Computed values

Ba2RhIn (Amm2) was studied in DFT-r2SCAN, where its wavelength (dip in reflectance) equals 540 nm and its reflectance (dip in reflectance) equals 49 %.

Rb5Li6B11O22 (#5) was studied in DFT-r2SCAN, where its electrons per atom (filled shells, Rb 4p) equals 6.0, its band centre from the valence band top (filled shells, Rb 4p) equals -9.15 eV, its electrons per atom (filled shells, B 2p) equals 1.1, its band centre from the valence band top (filled shells, B 2p) equals -4.89 eV, its electrons per atom (filled shells, O 2p) equals 5.0 and its band centre from the valence band top (filled shells, O 2p) equals -2.79 eV.